Computed values

Ti6Bi2P in P-62m was studied in r²SCAN, where its volume equals 18 Å³ per atom.